Task: estimate the a mean-field microkinetic model on rev-vdW-DF2 (worse than guessing on published processes) result for thermal ALD of Ru on Ru(0001) from Ru(dmpd)2, then O3, then H2 (doses: 10 Pa for 2 s then 100 Pa for 10 s then 100 Pa for 10 s, with 5 s purges, dmpd: 2,4-dimethylpentadienyl) (remark: this model missed its lab check; the model has no sink for the precursor's carbon, so any that stays limits growth; rests on which adsorbates are assumed to crowd each other; the precursor may go on decomposing, so the real window may end far lower; the film may be impure).
Answer: lowest temperature of the ALD window (scanned from 50 to 400 °C) 225 °C

Task: estimate the a mean-field microkinetic model on rev-vdW-DF2 (worse than guessing on published processes) result for thermal ALD of Ir on Ir(211) using IrF$_6$ and NH$_3$ (doses: 10 Pa for 2 s then 100 Pa for 10 s, with 5 s purges) (remark: this model missed its lab check; every site acts as a step edge in the model; rests on which adsorbates are assumed to crowd each other; the precursor may go on decomposing, so the real window may end far lower; by-products leave only because the model's crowding weakens their binding; near this end, may be a numerical spike).
Answer: lowest temperature of the ALD window (scanned from 50 to 400 °C) 175 °C and highest temperature of the ALD window (scanned from 50 to 400 °C) 175 °C

Q: What does a mean-field microkinetic model on RPBE//rev-vdW-DF2 (worse than guessing on published processes) give for thermal ALD of Mo on Mo(321) using Mo(C$_6$H$_6$)$_2$ and H$_2$ (doses: 10 Pa for 2 s then 100 Pa for 10 s, with 5 s purges) (remark: this model missed its lab check; every site acts as a step edge in the model; the precursor already loosens a ligand as it lands; the model has no sink for the precursor's carbon, so any that stays limits growth; saturation is unsure, as dense layers rebuild the surface)?
A: The lowest temperature of the ALD window (scanned from 50 to 400 °C) is 100 °C.

Q: What does a mean-field microkinetic model on RPBE//rev-vdW-DF2 (worse than guessing on published processes) give for thermal ALD of Rh on Rh(211) from Rh(acetylacetonate)(CO)$_2$, followed by NH$_3$ (doses: 10 Pa for 2 s then 100 Pa for 10 s, with 5 s purges, acac: acetylacetonate) (remark: this model missed its lab check; every site acts as a step edge in the model; the precursor already loosens a ligand as it lands; the model has no sink for the precursor's carbon, so any that stays limits growth; saturation is unsure, as dense layers rebuild the surface)?
A: The lowest temperature of the ALD window (scanned from 50 to 400 °C) is 325 °C.